DFT-r2SCAN predicts that a (2 1 0)-oriented surface of scandium rhodium boride (Sc3Rh5B2) (P4/mbm) (Sc2Rh (out of Sc3Rh3) termination above Sc and, on the other side, ScRh2 (out of Sc3Rh3) termination above Sc) has a mean surface energy of 2.27 J/m² and a mean tensile surface stress averaged over directions of 1.9 N/m.

r2SCAN+rVV10 gives a (0 1 0)-oriented surface of mercury cadmium telluride (Hg2CdTe3) (Cc) (HgCdTe2 termination above HgCdTe2 and, on the other side, Hg2Te2 termination above HgCdTe2) a mean surface energy of 0.29 J/m² and a mean tensile surface stress averaged over directions of 0.3 N/m.

DFT-r2SCAN predicts that the (001) surface of BaCa3Zn2 (P4mm) (ending in Ba over Zn and, on the other side, ending in Ca over Zn, Ca and Ca) has a mean surface energy of 0.37 J/m² and a mean tensile surface stress averaged over directions of 0.1 N/m.

DFT-r2SCAN gives a (1 0 0)-oriented surface of B2 CdSc (Pm-3m) (Sc termination above Cd and, on the other side, Cd termination above Sc) a mean surface energy of 1.39 J/m² and a mean tensile surface stress averaged over directions of 1.4 N/m.